DFT results

crystal  symmetry  system  functional  remark  result
zinc-blende Si₀.₅Ge₀.₅  F-43m  germanium–silicon divacancy, an ordered alloy, charge -2, spin 1, about Cs symmetry, nucleus: Ge with 3 Si at 2.41 to 2.44 Å, 3.41 Å from the atom with the most spin  DD-PBE0 on HSE06 geometries  the isotropic part lacks core polarization  isotropic ⁷³Ge hyperfine coupling a -96.2 MHz; axial ⁷³Ge hyperfine coupling b (A∥ = a + 2b) -4.33 MHz
a free-standing (101) film of 4 cation layers cut from polar orthorhombic (Pca21) HfO2  -  polar axis c, with 1 × (F⁻ added on the positive face and O replaced by F on the negative face) per 36 Å² cell  r2SCAN+rVV10  not checked against measurements  surface energy (mean of both faces, relative to the crystal and free HF and H2O at 0 K) 1.36 J/m2; energy relative to the bulk monoclinic (P21/c) phase and free HF and H2O at 0 K 819.1 meV per cation; energy of the crystal that it was cut from relative to the bulk monoclinic (P21/c) phase 44.8 meV per cation; energy change from the bare film (per pair of charges put on the faces, taking up HF and giving off H2O, negative if favorable) -3.776 eV; vacuum level at the polarization's positive face minus that at its negative face -0.69 eV; change in ionisation energy from the bare film (from the bulk band edge, mean of both faces) 1.14 eV
H2Se adsorbed on amorphous Al2O3 with 7.2 OH per nm²  -  coverage 0.90 per nm², intact  r2SCAN+rVV10  one small patch, and a learned potential made the glass; the surface is metastable, as it has a lower form  net Bader charge on the adsorbate 0.00 e; vacuum level shift on adsorption 0.35 eV
amorphous indium gallium zinc oxide with an atomic ratio of In:Ga:Zn = 1:3:6  -  In atom (bonded to 5 O and 1 H; to 5 O without the defect; 1.91 Å from the defect) at interstitial H (charge -1; as H on metal; nearest metals Zn at 1.7 Å, In at 1.9 Å, Zn at 2.8 Å, Zn at 2.9 Å and Zn at 3.2 Å)  HSE06 on r2SCAN geometries  such values missed their lab check, which had only other elements; a learned potential made the glass; usually not the lowest form at this charge  quadrupole coupling C_Q of ¹¹⁵In 189 MHz
dissociation of SiFBrI₂ into SiBrI₂ and F in the gas phase  -  -  PBE0-D3(BJ)//ωB97X-D3(BJ)  not checked against measurements  bond dissociation energy at 0 K 5.95 eV
diamond cubic elemental silicon  Fd-3m  boron at a substitutional site complexed with gallium at a substitutional site, S = 1/2 center, net charge -1, symmetry ~C3v  DD-PBE0 on HSE06 geometries  probably depends on the cell's size  net spin on all the B atoms 0.18 electrons; net spin on all the Ga atoms 0.08 electrons; net spin on all the Si atoms 0.74 electrons
V_O-2H complex in a-InGaZnO₄  -  averaged across sites  HSE06 (relaxed in HSE06)  a learned potential made the glass; not checked against measurements; the RPA puts such levels lower in energy; some of its traps are shallow in r2SCAN, and may ionise in a larger cell  transition level below conduction band (+2/0) -0.55 eV; transition level below conduction band (+2/0, after any downhill hop at each charge) -0.46 eV
F⁻ production by DEA to gas-phase PdOF with PdO as the neutral fragment  -  -  PBE0-D3(BJ)//ωB97X-D3(BJ)  not checked against measurements  thermochemical threshold energy at 0 K 0.54 eV
S in place of one Ta atom 4.6 Å below the Ta(110) surface  -  -  rev-vdW-DF2  -  height of S above the clean surface's top atoms -5.04 Å; displacement of S from the lattice site 0.69 Å; distance from S to the nearest Ta 2.54 Å; Bader charge of S -1.17 e; largest displacement of a host atom 0.09 Å
elementary step *SiH₃OCH(CH₂N(CH₃)₂)(CH₃) → *SiH₂OCH(CH₂N(CH₃)₂)(CH₃) + *H over NiSi₂(111) (Si-terminated)  -  -  rev-vdW-DF2  not checked against measurements  reaction energy (each species adsorbed separately) -0.88 eV
amorphous In-Zn oxide (In:Zn = 1:2)  -  O atom (neighbours Zn at 2.07 Å (which has 4 O), In at 2.08 Å (5 O), In at 2.11 Å (6 O), Zn at 2.21 Å (5 O); 2.52 Å from the defect) at interstitial H (charge 0; as H on metal; nearest metals Zn at 1.7 Å, Zn at 1.8 Å, Zn at 2.9 Å, In at 3.1 Å and Zn at 3.2 Å)  HSE06 on r2SCAN geometries  a learned potential made the glass; this form is never the stable one in HSE06  isotropic ¹⁷O hyperfine coupling -35.3 MHz; principal ¹⁷O hyperfine value (smallest in size) -18.0 MHz; principal ¹⁷O hyperfine value (middle in size) -18.2 MHz; principal ¹⁷O hyperfine value (largest in size) -69.7 MHz
sphalerite-type cadmium(II) telluride  -  arsenic replacing tellurium complexed with hydrogen at an interstitial site, charge 0, C3v symmetry, local vibrational mode: the highest of 3, mainly a stretch of As-H  r2SCAN meta-GGA  -  harmonic wavenumber 2067 cm-1; harmonic wavenumber (64-site cell, one k-point) 2078 cm-1; harmonic wavenumber (D in place of the defect's H) 1470 cm-1